Computed values

CoFe (P-3m1) by HSE -> magnetic moment per atom 2.47 Bohr magnetons per atom [measured: CoFe (Pm-3m): saturation moment per atom = 2.5 μB (0 K)]
Ba5As2OSe (P4/mmm) by MS1 -> calculated minimum direct energy gap 1.009 eV
K2H4CoS2O10 (P-1) by MACE-MPA-0 (machine-learned potential) -> bulk modulus 28 GPa
Sr2Ga2Se5 (Ima2) by PET-OMAD-S (machine-learned potential) -> ΔEf -1.14 eV atom⁻¹
MnIn12 (Im-3), under 3 GPa pressure by MS-PBEl -> reflectance R at λ = 589 nm 84.85 %, index of refraction at 589 nm 1.648, extinction coefficient at 589 nm 6.041, index of refraction at 193 nm 0.207, extinction coefficient at 193 nm 1.917
In2Ga5N5Sb2 (R3m) by HSE -> calculated band-gap energy 0.00 eV
C32H22Br2O2 (P-1), at 2 GPa by r2SCAN+D3(BJ) -> calculated minimum direct energy gap 2.763 eV
Pd2CuSn (P4/mmm), under 6 GPa pressure by GGA-PBEsol -> average volume per atom 14.6 Å3/atom
CuSO4 (I-4) by rMS-RPBEl (remark: doubtful: it relaxed to a cell whose proportions differ from the given one's by over 8%) -> magnetic moment per atom 0.17 Bohr magnetons per atom
FeNi6Sb (P4/mmm) by LDA (VWN) -> magnetic moment per atom 0.63 Bohr magnetons per atom
AlGeS3 (P-31m) by r2SCAN+D3(BJ) -> average volume per atom 20.0 Å3/atom
ZnMoN2 (P6_3mc) by HSE -> calculated minimum direct energy gap 2.045 eV